Calculated properties

| crystal | system | method | remark | result |
|---|---|---|---|---|
| V_O near the a-ZrO2/a-Al2O3 interface | distance to interface 1 = 0.6 Å, in a-ZrO2, Zr coordination number 3 | TASK | one site in one model; not converged with the cell's size; the same calculation in HSE06 missed its lab check | ε(+1/0) − E_VBM, a-ZrO2 3.56 eV |
| an O vacancy near the interface of amorphous ZrO2 on amorphous SiO2 | 5.7 Å into the amorphous ZrO2 from interface 2, at a site bonded to 3 Zr | r²SCAN | one site in one model; the glass itself may hold the carrier; the same calculation in HSE06 missed its lab check | ε(0/-1) − E_VBM, a-ZrO2 3.81 eV; ε(-1/-2) − E_VBM, a-ZrO2 3.96 eV |